{"formula": "gaseous MoMeF4", "case": "name: tetrafluoro(methyl)molybdenum", "xc": "G0W0@ωB97X-D3(BJ)//ωB97X-D3(BJ)", "remark": "not checked against measurements", "BE of occupied level 7 (levels counted from the highest, degeneracies grouped) [eV]": 14.9, "BE of occupied level 8 (levels counted from the highest, degeneracies grouped) [eV]": 15.4, "BE of occupied level 9 (levels counted from the highest, degeneracies grouped) [eV]": 15.8, "BE of occupied level 10 (levels counted from the highest, degeneracies grouped) [eV]": 15.9, "BE of occupied level 11 (levels counted from the highest, degeneracies grouped) [eV]": 16.1, "BE of occupied level 12 (levels counted from the highest, degeneracies grouped) [eV]": 16.4}